Simulation summary

Fe5Ir(0 0 1) slab (space group Cmmm) / r²SCAN / surface formation energy: 2.55 J/m²
YAg2Zn3(10-11) slab (space group P6/mmm) / r²SCAN / surface formation energy: 1.26 J/m²